First-principles data

Ba3SeO6 (space group R-3), (10-14) surface; r2SCAN; surface energy 0.70 J/m2
Ba2ZrSnO6 (space group Fm-3m), (110) surface; r2SCAN; surface energy 1.40 J/m2
Pb2SrO3 (space group Pnma, no. 62), (011)-oriented surface; r2SCAN; surface energy 0.41 J/m2
L12 Rh3Ti, (110)-oriented surface; r2SCAN; surface energy 2.53 J/m2
Pt6ScSb (space group P4/mmm, no. 123), (111)-oriented surface; r2SCAN+rVV10; surface energy 1.83 J/m2
NiHf3Ge3 (space group C2/m, no. 12), (001)-oriented surface, no spin; r2SCAN; surface energy 1.53 J/m2
Mo4Gd4O11 (space group Pbam, no. 55), (011)-oriented surface; r2SCAN; surface energy 1.85 J/m2
Hf3ScN4 (space group Pm-3m, no. 221), (100)-oriented surface; PBEsol; surface energy 1.64 J/m2
ordered Ta1.5Nb0.5Se (space group P4mm, no. 99), (001)-oriented surface; r2SCAN+rVV10; surface energy 0.28 J/m2
Be3Co4Ti (space group P4/mmm, no. 123), (110)-oriented surface, no spin; r2SCAN; surface energy 2.98 J/m2
CsGeTaS5 (space group P-1, no. 2), (011)-oriented surface; r2SCAN+rVV10; surface energy 0.18 J/m2
CuTe2I (space group P21/c, no. 14), (102)-oriented surface; r2SCAN+rVV10; surface energy 0.27 J/m2
Nb3C (space group Pmmn, no. 59), (120)-oriented surface; r2SCAN; surface energy 2.72 J/m2
β-Nb2N (space group P-31m), (10-10) surface; r2SCAN; surface energy 2.85 J/m2
InYBa2Te5 (space group Cmc21, no. 36), (061)-oriented surface; r2SCAN (remark: may be polar); surface energy 0.42 J/m2
Tl2Ag2GeTe4 (space group Ibam), (110) surface; r2SCAN; surface energy 0.18 J/m2
Cd3Zr3O (space group Fd-3m, no. 227), (331)-oriented surface; r2SCAN+rVV10; surface energy 1.64 J/m2
BiZr2Sc (space group Cmcm, no. 63), (010)-oriented surface; PBEsol; surface energy 0.80 J/m2
MgIn2GeN4 (space group I-42m), (112) surface; r2SCAN+rVV10 (remark: may be polar); surface energy 2.33 J/m2
Hf3Ca2O8 (space group C2/m, no. 12), (100)-oriented surface; r2SCAN; surface energy 0.83 J/m2
USnTe4 (space group Imm2), (001) surface; r2SCAN+rVV10 (remark: perhaps lowered by a distortion); surface energy 0.21 J/m2
Cd5ZnO6 (space group P31m), (10-10) surface; r2SCAN; surface energy 0.96 J/m2
PtBa2Te (space group Fm-3m, no. 225), (111)-oriented surface; r2SCAN; surface energy 0.41 J/m2
AlAg3Mg4 (space group Im-3m, no. 229), (321)-oriented surface; r2SCAN; surface energy 0.95 J/m2